Calculated properties

r2SCAN gives FeOTe (space group Cmmm, No. 65) a states at Fermi level with spin-orbit coupling of 0.51 per eV per atom.
r²SCAN+U gives PbMn₃(BO₃)₄ (space group R32, No. 155) a states at Fermi level with spin-orbit coupling of 0.16 per eV per atom.
r2SCAN gives Mg₂SnS (space group R-3m, No. 166) a states at Fermi level with spin-orbit coupling of 0.12 per eV per atom.
r2SCAN predicts that FeCo₃Ir₄ (space group I4/mmm, No. 139) has a states at Fermi level with spin-orbit coupling of 1.00 per eV per atom and a cohesive energy with spin-orbit coupling of 5.50 eV/atom.
r²SCAN+rVV10 predicts that Ca₅Bi₃O (space group I4/mcm, No. 140) has a states at Fermi level with spin-orbit coupling of 0.29 per eV per atom.
r2SCAN predicts that Hf₃Ge (space group I-4, No. 82) has a states at Fermi level with spin-orbit coupling of 0.79 per eV per atom.
r2SCAN gives Ta3P (space group P42/n) a states at Fermi level with spin-orbit coupling of 0.46 per eV per atom and a cohesive energy with spin-orbit coupling of 7.16 eV/atom.
r2SCAN predicts that V₂RuPt₈ (space group C2/m, No. 12) has a states at Fermi level with spin-orbit coupling of 0.89 per eV per atom and a cohesive energy with spin-orbit coupling of 5.47 eV/atom.
r2SCAN gives Ba₂AgSn₆ (space group P-3m1, No. 164) a states at Fermi level with spin-orbit coupling of 0.40 per eV per atom.
r2SCAN predicts that Y2Hf2Sn2N (space group I4/mmm) has a states at Fermi level with spin-orbit coupling of 0.70 per eV per atom.
r2SCAN gives Y₃NiPt₂Pb₃ (space group P-62m, No. 189) a states at Fermi level with spin-orbit coupling of 0.40 per eV per atom.
r2SCAN gives Cu2Au2Zn3 (space group R-3m) a states at Fermi level with spin-orbit coupling of 0.25 per eV per atom.